r²SCAN+rVV10 run on Cd3Tl2Sb3 in C2/m finished: energy above hull = 0.0 meV/atom, cohesive energy = 2.24 eV/atom, density = 7.91 g/cm³, formation energy with spin-orbit coupling = -0.077 eV/atom